formula, space group, method, ε_elec from r2SCAN, observed
CaTa2O6, Pnma, r2SCAN, 4.55, -
LuInO3, "P63cm, hexagonal", r2SCAN, 4.16, -
trirutile zinc antimonate, -, r2SCAN, 4.15, -
SrZrTeO6, P312, r2SCAN, 3.41, -
ordered In1.5Al0.5O3, "R-3, rhombohedral", r2SCAN, 3.99, -
K4Hf5O12, "P-3m1, trigonal", r2SCAN, 3.67, -
SrAu2SiSe4, C2221, r2SCAN, 7.55, -
ScAl(BO3)2, "R-3, rhombohedral", r2SCAN, 3.37, -
pyrite-type CdS2, -, r2SCAN, 6.67, -
Pb3CdSe4, "R-3m, rhombohedral", r2SCAN, 15.16, -
stannite copper cadmium germanium sulfide, -, r2SCAN, 8.14, -
BaBS3, "Pnnm, orthorhombic", r2SCAN, 3.96, -
chalcopyrite MgSnAs2, -, r2SCAN, 9.73, -
ordered CdSe0.8S0.2, "P3m1, trigonal", r2SCAN, 6.19, -
AgHg2BSe4, I-4, r2SCAN, 12.79, -
Ca2VN3, "C2/c, monoclinic", r2SCAN, 6.32, -
thallium hexafluoroantimonate, "R-3, rhombohedral", r2SCAN, 2.51, -
Ba3(BO3)As, P63/mmc, r2SCAN, 4.84, -
chalcopyrite ZnSiP2, I-42d, r2SCAN, 9.49, "electronic permittivity 9.68 (along c, 300 K, infrared reflectivity)"
Lu2(CN2)3, R-3c, r2SCAN, 3.58, -
ZnScGaO4, "R3m, rhombohedral", r2SCAN, 4.04, -
palladium thiophosphate, "P-3m1, trigonal", r2SCAN, 6.45, -
BaZnOSe, "Cmcm, orthorhombic", r2SCAN, 5.18, -
sodium indium tungstate, "P2/c, monoclinic", r2SCAN, 4.00, -